Computed values

| crystal | symmetry | case | functional | remark | result |
|---|---|---|---|---|---|
| FeMgO2 | I41/amd, No. 141 | - | r2SCAN | doubtful: the run may have ended in a false, metastable or unconverged electronic or spin state | near-Fermi-level density of states (DOS, window half-width ≈ 0.2 eV) 0.338 states/eV per atom; spin polarization near the Fermi level -100 % |
| BiK2Li4Sb | Pmm2, No. 25 | -1.5% uniaxial strain along [001] | mTASK | - | computed band gap 3.26 eV |
| Au2Ta | I4/mmm, No. 139 | - | TM | - | ΔHf 0.05 eV atom⁻¹ |
| HgMg3Te4 | P-43m, No. 215 | at 6 GPa | WC | - | volume per atom 29.9 Å³ per atom |
| Al2S2Te | I41md | - | PBE0 | - | computed band gap 4.24 eV |
| CrNb3Ru4 | Im-3m, No. 229 | - | PBEsol | - | volume per atom 14.9 Å³ per atom |
| Bi2NiPd8Pt | C2/m, No. 12 | at 4.5 GPa | PET-MAD-S 1.6 (machine-learned potential) | without LO-TO splitting | maximum zone-center phonon frequency (no LO-TO splitting) 201 cm^-1 |
| Au3CsS2 | P-3m1, No. 164 | - | HSE06 | - | computed band gap 3.10 eV |